Simulation summary

Within BEEF-vdW on rev-vdW-DF2 geometries, an ordered monolayer of the alcohol C18H38O (R-OH → RO* + H*, R = octadecyl, H* on a surface anion) on HfO₂(1̄11) (monoclinic, clean surface) (remark: this kind of calculation missed its lab check; at one density or more, protons moved, so the layer isn't quite the equation's product) is found to have a most favorable packing density by energy per molecule (2.29 or 4.58) of 2.29 molecules/nm².

An ordered monolayer of the thiol C6H5F9S (R-SH → RS* + ½ H2, R = 1H,1H,2H,2H-perfluorohexyl) on unmodified copper (111) was studied in r2SCAN+rVV10 on rev-vdW-DF2 geometries (remark: this kind of calculation missed its lab check; without the metal adatoms that real thiolates bind), where its packing density with the lowest energy per molecule among 2.6, 3.04 and 3.64 equals 3.04 molecules/nm².